Computed values

Compound & Method & Remark & Migration barrier of the Si interstitial or interstitialcy (along [1-20]) [eV] \\
\hline
Si diffusion along the Σ5 (210)[001] symmetric tilt grain boundary in bcc Mo & DFT (r2SCAN) & this method missed its lab check; may depend on the cell's width & 2.29 \\